DFT results

beta-N4Si3 (P6_3/m), Hf substitutional on Si, charge-neutral
functional: r2SCAN + T-matrix
remark: not checked against measurements; this method makes the pure crystal's conductivity far too high
lowest resonant phonon-scattering frequency, sharp or broad, from the scattering phase shifts: 3.0 THz

Si, substitutional Ta dopant, charge state -1, 2 unpaired electrons
functional: PBEsol (partly with r2SCAN force constants) + T-matrix
remark: not checked against measurements; leaves out scattering by the defect's spin or reorientation; from a small supercell, whose images affect the defect strongly
lowest resonant phonon-scattering frequency, sharp or broad, from the scattering phase shifts: 1.7 THz

zinc-blende InAs (F-43m), interstitial H, charge +1
functional: PBEsol (partly with r2SCAN force constants) + T-matrix
remark: not checked against measurements; the defect's scattering is probably a little low; a charged defect's resonance can depend on the cell's size; the host's gap nearly or wholly closes in this functional; rough, as an atom is too loosely held to be harmonic
lowest resonant phonon-scattering frequency, sharp or broad, from the scattering phase shifts: 1.1 THz

zinc-blende AlP (F-43m), Zr substitutional on Al, in the q = +1 charge state
functional: HSE06 (partly with r2SCAN force constants) + T-matrix
remark: not checked against measurements; the defect's scattering is probably a little low; a charged defect's resonance can depend on the cell's size; from a small supercell, whose images affect the defect strongly
lowest resonant phonon-scattering frequency, sharp or broad, from the scattering phase shifts: 2.5 THz

AlN, Cr substitutional on Al, charge state +1, 2 unpaired electrons
functional: HSE06 (partly with r2SCAN force constants) + T-matrix
remark: not checked against measurements; the defect's scattering is probably a little low; a charged defect's resonance can depend on the cell's size; leaves out scattering by the defect's spin or reorientation
lowest resonant phonon-scattering frequency, sharp or broad, from the scattering phase shifts: 6.2 THz

bixbyite In2O3 (Ia-3), As on O's site, charge +3, As relaxed off the site, like an interstitial beside a vacancy
functional: PBEsol (partly with r2SCAN force constants) + T-matrix
remark: not checked against measurements; the defect's scattering is probably a little low; a charged defect's resonance can depend on the cell's size
lowest resonant phonon-scattering frequency, sharp or broad, from the scattering phase shifts: 1.5 THz

Ge, H at an interstitial site, in the q = -1 charge state
functional: HSE06 (partly with r2SCAN force constants) + T-matrix
remark: not checked against measurements; from a small supercell, whose images affect the defect strongly
lowest resonant phonon-scattering frequency, sharp or broad, from the scattering phase shifts: 1.9 THz

zinc-blende GeSi (F-43m), Mn on Ge's site, ordered model, neutral, 3 unpaired electrons
functional: PBEsol (partly with r2SCAN force constants) + T-matrix
remark: not checked against measurements; leaves out scattering by the defect's spin or reorientation; rough, as its electronic state depends on the k-points; the real, disordered material conducts heat much less well
lowest resonant phonon-scattering frequency, sharp or broad, from the scattering phase shifts: 1.3 THz

GaSb, Hf substitutional on Ga, in the q = +1 charge state
functional: PBEsol (partly with r2SCAN force constants) + T-matrix
remark: not checked against measurements; the defect's scattering is probably a little low; a charged defect's resonance can depend on the cell's size; the host's gap nearly or wholly closes in this functional
lowest resonant phonon-scattering frequency, sharp or broad, from the scattering phase shifts: 1.2 THz

MgO, Nb substitutional on Mg, in the q = +3 charge state
functional: r2SCAN + T-matrix
remark: not checked against measurements; the defect's scattering is probably a little low; a charged defect's resonance can depend on the cell's size
lowest resonant phonon-scattering frequency, sharp or broad, from the scattering phase shifts: 5.2 THz

cassiterite (O2Sn), Ni at an interstitial site, charge state +2, 2 unpaired electrons
functional: HSE06 (partly with r2SCAN force constants) + T-matrix
remark: not checked against measurements; the defect's scattering is probably a little low; a charged defect's resonance can depend on the cell's size; leaves out scattering by the defect's spin or reorientation
lowest resonant phonon-scattering frequency, sharp or broad, from the scattering phase shifts: 3.1 THz

zinc-blende GaAs (F-43m), Bi on As's site, neutral
functional: HSE06 (partly with r2SCAN force constants) + T-matrix
remark: not checked against measurements
lowest resonant phonon-scattering frequency, sharp or broad, from the scattering phase shifts: 1.7 THz

alpha-Al2O3, Fe substitutional on Al, uncharged, 5 unpaired e⁻
functional: r2SCAN + T-matrix
remark: not checked against measurements; leaves out scattering by the defect's spin or reorientation
lowest resonant phonon-scattering frequency, sharp or broad, from the scattering phase shifts: 6.3 THz

OZn, Mo substitutional on Zn, in the q = +4 charge state
functional: r2SCAN + T-matrix
remark: not checked against measurements; the defect's scattering is probably a little low; a charged defect's resonance can depend on the cell's size; the change in the bonds probably reaches beyond the atoms calculated; rough, as a distortion around the defect is nearly unstable
lowest resonant phonon-scattering frequency, sharp or broad, from the scattering phase shifts: 1.7 THz

4H-CSi (P6_3mc), In substitutional on C, 4H host, defect with net charge -1 on the hexagonal carbon lattice site
functional: PBEsol (partly with r2SCAN force constants) + T-matrix
remark: not checked against measurements; the defect's scattering is probably a little low; a charged defect's resonance can depend on the cell's size; from a small supercell, whose images affect the defect strongly
lowest resonant phonon-scattering frequency, sharp or broad, from the scattering phase shifts: 3.4 THz